wurtzite Al<sub>0.67</sub>Sc<sub>0.33</sub>N(0001) capacitor with short-circuited Al(111) electrodes, 8 cation planes thick, ordered alloy with zigzag chains of the rarer cation, fcc Al strained to fit the film, abrupt single-domain model, with 1/3 N added for each outermost cation at its top interface, polarized toward the top interface; PBEsol with a finer k-mesh on r2SCAN+rVV10 geometries (remark: the same calculation in HSE06 missed its lab check; an electrode reconstructed); n-type Schottky barrier with polarisation pointing away from the interface 0.62 eV; electron barrier height for polarization directed toward the interface 0.62 eV; hole injection barrier at the electrode from which the polarization points away 2.20 eV; Schottky barrier for holes Φ<sub>Bp</sub> (P toward the contact) 2.20 eV
N<sub>2</sub>H<sub>4</sub> adsorbed on Mo(110) already carrying 2.9 (CH<sub>3</sub>)<sub>3</sub>CN adsorbates per square nanometre, 1.75 nm² of surface per periodic cell; rev-vdW-DF2 (remark: this method missed its lab check on clean surfaces; the clean surface's cell may differ in width); ΔΔE_ads vs. clean surface (positive = weaker binding) 0.75 eV
Si<sub>3</sub>N<sub>4</sub>(0001) (β phase) covered by NH<sub>2</sub> at 6.0 per nm² and NH at 6.0 per nm², etch step (*N)2(*NH)Si(NH2) + HF(g) → (*N)2(*NH)SiF + NH3(g) (HF replacing NH2, with a neighbouring group of the surface as the proton's relay), simulation cell with a 1.50 nm² cross-section parallel to the surface; ωB97M-V//r2SCAN+rVV10 (remark: r2SCAN+rVV10 missed its lab check on barriers; a higher saddle may lie on the way; the saddle covers only a later part of the step; the saddle covers only part of the step); barrier for the reverse step, starting from the adsorbed products 2.33 eV
amorphous Al2O3 on amorphous In3GaZn2O8, Zn atom (bonded to 5 O at 1.95 to 2.22 Å; 2.0 Å into the amorphous In3GaZn2O8 from the interface) in a stack; PBEsol ΔSCF on HSE06 geometries (remark: atoms' shifts narrowly missed their lab check; one small model of the interface); Zn 2p binding energy shift relative to the average inside the amorphous In<sub>3</sub>GaZn<sub>2</sub>O<sub>8</sub> 0.55 eV; Zn 2p binding energy shift without final-state screening, measured from the average line inside the amorphous In<sub>3</sub>GaZn<sub>2</sub>O<sub>8</sub> 0.36 eV; final-state (relaxation) component of the Zn 2p chemical shift referenced to the mean peak position inside the amorphous In<sub>3</sub>GaZn<sub>2</sub>O<sub>8</sub> 0.19 eV
electron-attachment-induced fragmentation of vapor-phase GaH<sub>2</sub>(NH<sub>2</sub>) into GaH(NH<sub>2</sub>)⁻ and neutral H; CCSD(T)//ωB97X-D3(BJ) (remark: not checked against measurements); thermochemical threshold E<sub>th</sub>(0 K) 2.28 eV
otherwise hydrogen-saturated 2×1 silicon (001) surface, band of the Si-H stretch of SiH bonded to two Si (one mode per cell) at the reacting site after the step Cl* + H* → HCl(g) (with both atoms from the first of two neighbouring top atoms that aren't dimerised (SiH-Cl and SiH-H); each site atom also has an outer H), cell covering 2.4 square nanometres; DFT-PBEsol (remark: not checked against measurements; the product may have lower forms); out-of-plane IR intensity per cell 11 km/mol
SrPtSi (P2<sub>1</sub>3, no. 198), at the r2SCAN equilibrium geometry; PBEsol + Boltzmann transport with a constant mean free path (remark: the same calculation in r2SCAN missed its lab check); normal Hall coefficient at 295 K (low field, negative for n-type conduction) 11.0 ×10⁻¹⁰ m³/C
AuCu3-type ScPd<sub>3</sub>; PBEsol + Boltzmann transport with electron-phonon scattering (remark: the same calculation in r2SCAN missed its lab check on Hall coefficients for a constant mean free path); normal Hall coefficient at 295 K (low field, negative for n-type conduction) 0.558 ×10⁻¹⁰ m³/C; phonon-limited Hall mobility μ<sub>H</sub> at 295 K 4.9 cm² V⁻¹ s⁻¹